Simulation summary

Crystal; Symmetry; Case; Method; Ionization energy [eV]
trirutile CoTa₂O₆; -; (001) surface, top layer half a plane of CoO₂, then TaO₂, from the bulk band edges; r²SCAN+U; 6.73
CaIr2P2; P3221; (0001) surface, ending in P over CaIr, from the bulk band edges; r2SCAN; 4.13